First-principles data

| Crystal | Space group | Theory | C44 [GPa] | ν_VRH | Aggregate compressional wave velocity VP [km/s] | S-wave velocity of the polycrystalline material [km/s] | Debye temperature from elastic constants [K] | measured |
|---|---|---|---|---|---|---|---|---|
| GaAs | P6_3/mmc | GFN1-xTB (tight binding) | 15.96 | 0.377 | 3.823 | 1.698 | 210.9 | GaAs (F-43m): Poisson's ratio 0.25, longitudinal speed of sound 5.24 km/s, transverse speed of sound 3.35 km/s (300 K); GaAs (zincblende, F-43m): Debye temperature 344 K (300 K) |
| Zn5OTe4 | I-4 | SevenNet-0 (machine-learned potential) | 22.14 | 0.369 | 3.725 | 1.697 | 193.4 | - |
| Pb2Mo2NO5 | P4/mmm | MACE-MPA-0 (machine-learned potential) | 50.14 | 0.367 | 5.068 | 2.322 | 325.4 | - |
| Ti3Mo5 | P4/mmm | EAM (force field) | 103.0 | 0.293 | 6.315 | 3.416 | 449.0 | - |